Simulation summary

crystal & system & method & remark & result \\
\hline
displacement of one H₂O from [Ni(H₂PO₄)₂(H₂O)₄] by H₂PO₄⁻ to yield [Ni(H₂PO₄)₃(H₂O)₃]⁻ in water & ligand, in any protonation state: phosphate & ωB97M-V/C-PCM//B3LYP-D4 with no outer waters & the same calculation in ωB97M-V/SMD missed its lab check & log10 of the complex formation constant at 25 °C 5.4 \\
the aqueous equilibrium [Ga(H2O)6]³⁺ + C6H8N3O2⁻ ⇌ [Ga(C6H8N3O2)(H2O)3]²⁺ + 3 H2O & ligand, in any protonation state: L-histidinate & LC-ωPBE-D3(BJ)/SMD//B3LYP-D4 with no outer waters & the same calculation in ωB97M-V/SMD missed its lab check; the method's mean absolute error on like measurements is 10.4 log units & log10 of the complex formation constant at 25 °C 33.4 \\
the aqueous equilibrium [Zn(C2H4NO2)2(H2O)2] + C2H4NO2⁻ ⇌ [Zn(C2H4NO2)3]⁻ + 2 H2O & ligand, in any protonation state: glycinate & r²SCAN-D4/SMD//B3LYP-D4 with no outer waters & the same calculation in ωB97M-V/SMD missed its lab check; the method's mean absolute error on like measurements is 10.1 log units & log10 of the complex formation constant at 25 °C 8.3 \\
aqueous complexation reaction [CuI(H₂O)₄]⁺ + I⁻ = [CuI₂(H₂O)₃]⁰ + H₂O & - & PBE0-D3(BJ)/SMD//B3LYP-D4 with no outer waters & the same calculation in ωB97M-V/SMD missed its lab check; the method's mean absolute error on like measurements is 10.0 log units & log10 of the complex formation constant at 25 °C 6.4 \\
complexation equilibrium [Pd(C₂O₄)(H₂O)₂](aq) + C₂O₄²⁻(aq) ⇌ [Pd(C₂O₄)₂]²⁻(aq) + 2 H₂O & ligand, in any protonation state: oxalate & r²SCAN-D4/SMD//B3LYP-D4 with no outer waters & the same calculation in ωB97M-V/SMD missed its lab check; the method's mean absolute error on like measurements is 10.1 log units & log10 of the complex formation constant at 25 °C 17.7 \\
reaction of [Cr(C₃H₄N₂)(H₂O)₅]³⁺ with C₃H₄N₂ in water to yield [Cr(C₃H₄N₂)₂(H₂O)₄]³⁺ and H₂O & ligand, in any protonation state: imidazole & r²SCAN-D4/SMD//B3LYP-D4 with 12 explicit outer waters & the same calculation in ωB97M-V/SMD missed its lab check; the method's mean absolute error on like measurements is 2.9 log units & log10 of the complex formation constant at 25 °C 3.7 \\
the aqueous equilibrium [Zn(C5H7O2)(H2O)4]⁺ + C5H7O2⁻ ⇌ [Zn(C5H7O2)2(H2O)2] + 2 H2O & ligand, in any protonation state: acetylacetonate & PBE0-D3(BJ)/SMD//B3LYP-D4 with no outer waters & the same calculation in ωB97M-V/SMD missed its lab check; the method's mean absolute error on like measurements is 10.0 log units & log10 of the complex formation constant at 25 °C 11.1 \\
aqueous complexation reaction [Mo(H₂O)₆]³⁺ + SO₄²⁻ = [Mo(SO₄)(H₂O)₅]⁺ + H₂O & ligand, in any protonation state: sulfate & PBE0-D3(BJ)/SMD//B3LYP-D4 with 12 explicit outer waters & the same calculation in ωB97M-V/SMD missed its lab check; the method's mean absolute error on like measurements is 3.3 log units & log10 of the complex formation constant at 25 °C 11.8 \\
reaction [Cu(H₂O)₆]²⁺ + C₈H₄O₄²⁻ ⇌ [Cu(C₈H₄O₄)(H₂O)₅] + H₂O in aqueous solution & ligand, in any protonation state: phthalate & ωB97M-V/SMD//B3LYP-D4 with no outer waters & this method missed its lab check; the method's mean absolute error on like measurements is 9.3 log units & log10 of the complex formation constant at 25 °C 13.6; standard Gibbs energy of reaction (Δ_rG°) at 25 °C -77.4 kJ mol⁻¹ \\
aqueous reaction [Ag(C₂O₄)(H₂O)₂]⁻ + C₂O₄²⁻ → [Ag(C₂O₄)₂]³⁻ + 2 H₂O & ligand, in any protonation state: oxalate & ωB97M-V/C-PCM//B3LYP-D4 with no outer waters & the same calculation in ωB97M-V/SMD missed its lab check & log10 of the complex formation constant at 25 °C 5.4 \\
the aqueous equilibrium [Pb(CH2N5)(H2O)4]⁺ + CH2N5⁻ ⇌ [Pb(CH2N5)2(H2O)3] + H2O & ligand, in any protonation state: 5-aminotetrazolate & r²SCAN-D4/SMD//B3LYP-D4 with 12 explicit outer waters & the same calculation in ωB97M-V/SMD missed its lab check; the method's mean absolute error on like measurements is 2.9 log units & log10 of the complex formation constant at 25 °C 0.0 \\
aqueous reaction [Ce(C₃H₂O₄)₂(H₂O)₄]⁻ + C₃H₂O₄²⁻ → [Ce(C₃H₂O₄)₃(H₂O)₂]³⁻ + 2 H₂O & ligand, in any protonation state: malonate & ωB97M-V/SMD//B3LYP-D4 with no outer waters & this method missed its lab check; the method's mean absolute error on like measurements is 9.3 log units & log10 of the complex formation constant at 25 °C 6.1; standard Gibbs energy of reaction (Δ_rG°) at 25 °C -34.7 kJ mol⁻¹ \\
aqueous complexation reaction [RhCl₂(H₂O)₄]⁺ + Cl⁻ = [RhCl₃(H₂O)₃]⁰ + H₂O & - & DLPNO-CCSD(T)/CBS//B3LYP-D4 plus ωB97M-V/SMD solvation with no outer waters & the same calculation in ωB97M-V/SMD missed its lab check; the method's mean absolute error on like measurements is 9.5 log units & log10 of the complex formation constant at 25 °C 11.6 \\
the aqueous equilibrium [Au(H2O)4]³⁺ + C10H12N2O8⁴⁻ ⇌ [Au(C10H13N2O8)(OH)]⁻ + 3 H2O & ligand, in any protonation state: ethylenediaminetetraacetate & PBE0-D3(BJ)/SMD//B3LYP-D4 with no outer waters & the same calculation in ωB97M-V/SMD missed its lab check; the method's mean absolute error on like measurements is 10.0 log units & log10 of the complex formation constant at 25 °C 85.0 \\
the aqueous equilibrium [Bi(H2PO4)(H2O)7]²⁺ + H2PO4⁻ ⇌ [Bi(H2PO4)2(H2O)4]⁺ + 3 H2O & ligand, in any protonation state: phosphate & ωB97M-V/SMD//B3LYP-D4 with no outer waters & this method missed its lab check; the method's mean absolute error on like measurements is 9.3 log units & log10 of the complex formation constant at 25 °C 10.5; standard Gibbs energy of reaction (Δ_rG°) at 25 °C -60.2 kJ mol⁻¹ \\